DFT results

According to PET-OMat-S (machine-learned potential), a (010)-oriented surface of NiNbZrP in P2_1/m (5.3 Å slab) has a surface formation energy of 2.1 J m⁻². At the PBEsol level, a neutral Y vacancy (next to 3 Ga, 12 Ni and 1 Y) in GaNi8Y3 in Cm (36-atom host supercell, chemical potentials taken from the elemental phases) shows a defect formation energy of 1.9 eV. According to HSE06, V3MnGa2C2 in P3m1 (remark: doubtful) has a ΔH_f of -0.5 eV per atom. At the r2SCAN+rVV10 level, CoFCl in P2_1/m shows a ΔH_f of -1.6 eV per atom. According to HSE06, a (110)-oriented surface of ordered Cd0.5Hg0.5S in I-42d (6.2 Å slab) has a calculated bandgap energy of 2.2 eV. At the PET-MAD-S 1.6 (machine-learned potential) level, the (0001) surface of SrCaSn6 in R-3m (10.9 Å film) shows a surface formation energy of 0.4 J m⁻². At the HSEsol level, neutral antisite Fe on the Ti sublattice in Al3FeTi3Si2 in P31m (periodic cell with 27 atoms) (remark: doubtful: the cells may be in different spin or electronic states, so their differences needn't come from the stated change) shows a D(E) averaged from about 0.4 eV below to about 0.4 eV above E_F of 0.347 states/eV per atom. According to HSE06, a (11-20)-oriented surface of ordered In0.75Ga0.25P0.5Sb0.5 in R3m (10.8 Å slab) has a calculated minimum vertical band gap of 1.395 eV. According to r²SCAN, a neutral K vacancy (site 1 of 2) in FeKSSe in P2 (48-atom host supercell, chemical potentials taken from the elemental phases) has a defect formation energy of 3.3 eV. According to r²SCAN, an Ag-for-Mg substitution (next to 9 In and 3 Mg) in In3Mg4 in P6_3/m (substituted fraction x = 1/16) has an a-axis length of 8.308 Å, a lattice constant c of 5.326 Å, an average distance from the dopant site to its 12 nearest neighbors of 3.166 Å and a relative change in mean atomic volume of -1.024 %. At the r²SCAN level, BiInPd2Ti2 in I-42d shows a calculated minimum vertical band gap of 0.490 eV. According to r²SCAN, an atomically thin sheet of ReNbS4 in P-1 (1-layer) has an electron affinity of 5.9 eV. According to r²SCAN, an atomically thin sheet of HgCa2I4 in R-3m (N = 2 layers) has an IP of 6.3 eV. According to PBEsol, Zn2SiF8 in C2/m has a Θ_D (elastic) of 393.9 K. According to HSE06, Cs2BaI4 in C2/m has a calculated max. energy gap near E_F of 4.429 eV and a calculated E_LUMO − E_HOMO of 4.429 eV. According to vdW-DF2, a (101)-oriented surface of Ni2PdCo3 in P4/mmm (9.8 Å slab) has a net magnetic moment μ of 1.2 μB per atom.